[r²SCAN+rVV10] tetragonal (P42/nmc) Hf0.5Zr0.5O2 with Y on 6.25% of the cation sites and compensating vacancies on 1.56% of the O sites, clamped to the polar phase's (001) plane at 0% biaxial strain, in its own lowest orientation, one quasi-random Hf15Zr15Y2O63 cell (remark: the tetragonal cell is distorted, and is tetragonal only on average): effective coordination number around Y = 7.5, average first-shell bond length of Y = 2.316 Å, effective coordination number around Hf = 6.4, average first-shell bond length of Hf = 2.124 Å, effective coordination number around Zr = 6.6, average first-shell bond length of Zr = 2.150 Å
[r²SCAN+rVV10] tetragonal (P42/nmc) HfO2 with Y on 12.5% of the cation sites and Nb on 12.5% of the cation sites, stress-free, one quasi-random Hf24Y4Nb4O64 cell: effective coordination number around Y = 7.8, average first-shell bond length of Y = 2.313 Å, effective coordination number around Hf = 6.7, average first-shell bond length of Hf = 2.140 Å, effective coordination number around Nb = 4.4, average first-shell bond length of Nb = 1.919 Å
[r²SCAN+rVV10] antipolar orthorhombic ZrO2 (Pbca) with 6.25 cat.% Y, 6.25 cat.% Sc and charge-compensating oxygen vacancies (3.12% of O sites), fully relaxed, single Zr28Y2Sc2O62 SQS: effective coordination number around Y = 6.7, average first-shell bond length of Y = 2.282 Å, effective coordination number around Zr = 6.6, average first-shell bond length of Zr = 2.142 Å, effective coordination number around Sc = 6.3, average first-shell bond length of Sc = 2.142 Å
[r²SCAN+rVV10] polar orthorhombic (Pca21) HfO2 with Y on 12.5% of the cation sites and compensating vacancies on 3.12% of the O sites, with the dopants clustered on neighbouring sites, stress-free, Hf28Y4O62 cell: effective coordination number around Y = 6.5, average first-shell bond length of Y = 2.262 Å, effective coordination number around Hf = 6.6, average first-shell bond length of Hf = 2.128 Å, effective coordination number around O = 3.4, average first-shell bond length of O = 2.139 Å
[r²SCAN+rVV10] ZrO2 (polar orthorhombic, No. 29) doped with Y and Nb on 6.25% and 6.25% of the cation sites respectively, fully relaxed, single Zr28Y2Nb2O64 SQS: effective coordination number around Y = 6.8, average first-shell bond length of Y = 2.263 Å, effective coordination number around Zr = 6.7, average first-shell bond length of Zr = 2.146 Å, effective coordination number around Nb = 6.4, average first-shell bond length of Nb = 2.043 Å
[r²SCAN+rVV10] O-deficient Y-doped monoclinic HfO2 (P21/c), 6.25% of cations replaced by Y, 1.56% of O sites vacant to balance the dopant and 3.12% more vacant and uncompensated, fully relaxed, single Hf30Y2O61 SQS: effective coordination number around Y = 6.3, average first-shell bond length of Y = 2.239 Å, effective coordination number around Hf = 6.4, average first-shell bond length of Hf = 2.120 Å, effective coordination number around O = 3.4, average first-shell bond length of O = 2.127 Å
[r²SCAN+rVV10] La,Y-codoped polar orthorhombic (Pca2_1) Hf0.5Zr0.5O2 with La on 3.12% and Y on 3.12% of the cation sites and compensating vacancies on 1.56% of the O sites, fully relaxed, single Hf15Zr15LaYO63 SQS: effective coordination number around Y = 6.8, average first-shell bond length of Y = 2.267 Å, effective coordination number around O = 3.4, average first-shell bond length of O = 2.141 Å